Computed values

compound & space group & case & theory & remark & result \\
\hline
Ba2BiTaO6 & R-3 & - & PET-OMat-S (machine-learned potential) & - & volume 16.2 Å³ per atom \\
CuSO4 & I-4 & on the lattice of AgSO4 & DFT (PBEsol) & doubtful: the cells may be in different spin or electronic states, so their differences needn't come from the stated change & net magnetic moment 0.17 μB per atom \\
defect chalcopyrite manganese gallium selenide & - & all spins aligned parallel & r2SCAN meta-GGA & - & net magnetic moment 0.71 μB per atom \\
orthorhombic tin(II) bromide & Pnma, orthorhombic & uniaxially strained by +3% along [001] & r2SCAN+rVV10 & - & volume 31.5 Å³ per atom \\